DFT results

Crystal; Symmetry; Case; Method; Remark; Result; experiment
YScAl2O6; P21/c; -; SevenNet-0+D3(BJ) (machine-learned potential); -; mean atomic volume 11.4 Å3/atom; -
monoclinic ordered Sn0.125Si0.875; #6; biaxially strained by -1.5% in the (001) plane; GFN1-xTB (tight binding); -; mean atomic volume 22.6 Å3/atom; -
monoclinic YBAlN3; #4; -; DFT-PBE; -; B-site bond length averaged over the 4 nearest neighbours 1.615 Å; -
rhombohedral ordered PbS0.75Se0.25; #166; [0001] axis strained by -2.4%, remaining dimensions unchanged; DFT (LDA); -; "total energy per atom referenced to zero strain 4.013 meV per atom; axial stress under uniaxial loading (tensile positive) -2.204 GPa"; -
trigonal ZnCdSSe; #156; +3.38% shear, axes [0001] and [11-20]; PET-MAD-S 1.6 (machine-learned potential); -; "total energy per atom referenced to zero strain 1.443 meV per atom; tangential stress 0.574 GPa"; -
monoclinic ordered Al1.5Ga0.5O3; #8; biaxially strained by -1.5% in the (010) plane; DFT-PBEsol; -; "maximum distance from Ga to its first-shell neighbors 2.051 Å; lattice strain Δd/d0 of the (010) planes 0.841 %"; -
orthorhombic AlIn3P2As2; #25; biaxially strained by +3% in the (001) plane; DFT-PBE; -; "total energy per atom referenced to zero strain 11.94 meV per atom; avg. in-plane stress (+ = tension) 2.347 GPa"; -
In2AlPAs2; P3m1; -; DFT-PBEsol; -; harmonic mean of the directional hole effective masses 0.105 m₀; -
tetragonal ZrO2; -; -; r2SCANh; -; theoretical minimum vertical band gap 5.598 eV; ZrO2 (tetragonal, P42/nmc): smallest direct gap = 5.87 eV (film, nanostructure, 5 nm layers in Al2O3 nanolaminate, Al2O3 absorption subtracted, optical transmission and reflection)
SrMgOS; R3m; -; MACE-MPA-0 (machine-learned potential); -; "stiffness matrix element C11 -7.09 GPa; stiffness matrix element C12 160.8 GPa; stiffness matrix element C13 43.37 GPa; stiffness matrix element C33 138.2 GPa; stiffness matrix element C44 13.57 GPa"; -
monoclinic ordered SnS0.25Se1.75; #5; -; DFT-PBE; -; me* 0.29 m₀; -
FeGaO2Br2; -; sheet; DFT-HSE06; doubtful; electron affinity 4.87 eV; -